First-principles data

According to RPBE, AlAcO3 (Pm-3m) (compare: mixture) has a V_0 (RPBE) of 12.01 A^3/atom and a RPBE enthalpy of formation ΔH_f at 0 K of -3.039 eV/atom. At the RPBE level, Cu4Y3Si4 (Immm) (compare: mixture) shows a V_0 (RPBE) of 17.38 A^3/atom and a RPBE enthalpy of formation ΔH_f at 0 K of -0.628 eV/atom.